Simulation summary

Calculations on Sb_Si near the Si4O5N2/Si(001) interface (1.2 Å into the amorphous Si4O5N2 from interface 2, at a site bonded to 1 N + 3 O, Fermi level at the VBM of Si, against rhombohedral Sb and Si) with HISS (remark: one site in one model; not checked against measurements) yield a formation energy (charge -1) of 6.79 eV.
With r2SCAN+rVV10//rev-vdW-DF2, we obtain for CH3C(CH2)C(CH3)CH3* on Al/Ru-terminated RuAl(110) (remark: the same calculation in rev-vdW-DF2 missed its lab check; the slab's lower magnetic state isn't used) a formation energy (against CH4(g) and H2(g)) of 3.76 eV.
Calculations on CF3C(O)2CC(CF3)O adsorbed on Rh(100) with r2SCAN+rVV10//rev-vdW-DF2 (remark: the same calculation in rev-vdW-DF2 missed its lab check) yield a formation energy (against H2O(g), CH4(g), HF(g) and H2(g)) of 9.47 eV.
With RPBE//rev-vdW-DF2, we obtain for Al(CH3)F on Al-terminated Ni2Al3(10-11) (remark: the same calculation in rev-vdW-DF2 missed its lab check) a formation energy (against Al(s), CH4(g), HF(g) and H2(g)) of -1.41 eV.
Calculations on atomic C adsorbed on Si-terminated TaSi2(10-12) precovered with 15.7 Si per nm² (1.53 nm² cell) with optB88-vdW//rev-vdW-DF2 (remark: the same calculation in rev-vdW-DF2 missed its lab check on clean surfaces; the surface itself rearranges; the layer rearranges into a lower form than its reference; an adsorbed state may be short-lived; the layer has a lower arrangement that the search missed; the layer is metastable) yield a formation energy (against CH4(g) and H2(g)) of 1.94 eV.
Calculations on SiH3SiH2SiH2 on silicon-terminated tetragonal MoSi2(112) with a pre-existing C6H6 coverage of 1.8 per nm² (1.65 nm² cell) with r2SCAN+rVV10//rev-vdW-DF2 (remark: the same calculation in rev-vdW-DF2 missed its lab check on clean surfaces; an adsorbed state may be short-lived) yield a formation energy (against SiH4(g) and H2(g)) of -0.78 eV.
Calculations on the CH(SiH)CHCHCHCH ring adsorbed on Si/Ti-terminated Ti5Si3(0001) with rev-vdW-DF2 (remark: this method missed its lab check; the program warned about an electronic state; some starts fell apart, so it may be short-lived) yield a formation energy (against SiH4(g), CH4(g) and H2(g)) of 3.94 eV.
Calculations on a Ga-site vacancy close to the Al2O3/In0.5Ga0.5As(001) interface (As-terminated substrate) (8.3 Å into the In0.5Ga0.5As from interface 1, the upper As-terminated (001) face of In0.5Ga0.5As against Al2O3, at a site bonded to 4 As, Fermi level at the VBM of In0.5Ga0.5As, against α-Ga) with DFT-HSE06 (remark: one site in one model; the defect moves or rebonds away from this site; a hybrid's energy for a metal is a doubtful reference; not checked against measurements) yield a formation energy (charge 0) of 3.42 eV.
With rev-vdW-DF2, we obtain for CH2OH* on hfac-precovered Ir(211) (1.6 hfac/nm²) (1.82 nm² cell, hfac: hexafluoroacetylacetonate) (remark: this method missed its lab check on clean surfaces) a formation energy (against CH4(g), H2O(g) and H2(g)) of -0.12 eV.
With HISS, we obtain for interstitial H near the interface of amorphous Al2O3 on SnO(001) (0.0 Å into the SnO from interface 1, bonded to 1 O at charge +1, bonded to 1 Sn at charge -1, Fermi level at the VBM of SnO, against H2 molecules) (remark: one site in one model; not checked against measurements) a formation energy (charge -1) of 1.20 eV.
With rev-vdW-DF2, we obtain for CH2(ads) on Mo(110) with an initial EtCp coverage of 2.3 per nm² (1.75 nm² cell) (remark: this method missed its lab check on clean surfaces) a formation energy (against CH4(g) and H2(g)) of 0.32 eV.
With HISS, we obtain for a Si vacancy near the SiO2/SiC (4H) interface on the polar faces, structure model 3 (0.6 Å into the 4H-SiC from interface 1, the Si face, (0001), of 4H-SiC against SiO2, at a site bonded to 3 C + 1 O, Fermi level at the VBM of 4H-SiC, against Si) (remark: one site in one model; the defect moves or rebonds away from this site; includes a wider rearrangement of the stack; its rebonding leaves an atom further out short of a bond; not checked against measurements) a formation energy (charge +2) of 3.89 eV.